Calculated properties

Calculations on cubic LaAgMg2 (Fm-3m) with r2SCAN meta-GGA (remark: doubtful: the cell and its end members may not have kept one structure) yield a formation energy referenced to the Fm-3m phases of Mg3La and Ag3La of 59.88 meV/atom.